1. (11-20) C2SSiTi4 surface in P-6m2, No. 187, 7.7 Å film: DFT-HSE06 work function Φ 3.4 eV
2. PdAuSb2 in P-3m1, (10-10) surface, 7.4 Å film: DFT-r2SCAN work function Φ 4.8 eV
3. (101) Mg4Y5Zn surface in P4/mmm, No. 123, 10.8 Å film: DFT-PBEsol work function Φ 3.2 eV
4. (100) Hf4N5Ti surface in I4/m, No. 87, 3.5 Å film: DFT-PBEsol work function Φ 2.9 eV
5. Hf3InZn2, (101) surface slab, about 12 Å thick ({301} on the underlying tetragonal axes), with Ag for the outermost Zn: AM05 work function Φ 3.6 eV
6. (11-20) Ir3Pt surface in R-3m, No. 166, 5.5 Å film: r2SCAN+rVV10 work function Φ 5.2 eV
7. (10-10) PtSc3Si2Zn3 surface in P-62m, No. 189, 22.5 Å film: GAM work function Φ 3.2 eV
8. (001) C3MoTi3 surface in Cmcm, No. 63, 10.7 Å film: r2SCAN+SOC work function Φ 4.2 eV